Calculated properties

AM05 gives orthorhombic LiGe (Immm, #71) a theoretical band-gap energy of 0.00 eV.
SevenNet-l3i5 (machine-learned potential) predicts that half-Heusler NiHfSi has a lowest zone-centre optic mode frequency (negative when imaginary) of 211.3 cm⁻¹.
PBE predicts that HfWC (Pnma) has an average volume per atom of 14.2 Å³/atom.
PET-MAD-S 1.6 (machine-learned potential) gives Na2WSe4 (Fd-3m) a bulk elastic modulus of 25 GPa.